amorphous Ru36Ta24N40, melt-quenched by DFT-PBEsol (remark: its elements have begun to separate, so it may depend on the cell's size; a learned potential made the glass) → shortest Ta–Ta distance 2.88 angstrom, shortest Ta–Ru distance 2.39 angstrom, shortest Ta–N distance 1.92 angstrom, shortest Ru–Ru distance 2.33 angstrom, shortest Ru–N distance 1.86 angstrom, shortest N–N distance 2.47 angstrom
amorphous solid Ir36Ta24N40, melt-and-quench method by DFT-PBEsol (remark: some light atoms bonded to each other; its elements have begun to separate, so it may depend on the cell's size; not fully relaxed; a learned potential made the glass) → shortest Ta–Ta distance 2.89 angstrom, shortest Ta–Ir distance 2.53 angstrom, shortest Ta–N distance 1.85 angstrom, shortest Ir–Ir distance 2.43 angstrom, shortest Ir–N distance 1.88 angstrom, shortest N–N distance 1.12 angstrom